Q: What does r²SCAN + SOC give for free holes in Ca2TiO4 (I4/mmm, tetragonal)?
A: The S (300 K, doping 1e+18 cm⁻³) is 629 uV/K, the S (300 K, doping 1e+19 cm⁻³) is 431 uV/K, the S (300 K, doping 1e+20 cm⁻³) is 240 uV/K and the S (300 K, doping 1e+21 cm⁻³) is 87 uV/K.

Q: What does r²SCAN + SOC give for holes in Be5Te3Se2 (I-4m2)?
A: The S (300 K, doping 1e+18 cm⁻³) is 378 uV/K, the S (300 K, doping 1e+19 cm⁻³) is 197 uV/K, the S (300 K, doping 1e+20 cm⁻³) is 88 uV/K and the S (300 K, doping 1e+21 cm⁻³) is 35 uV/K.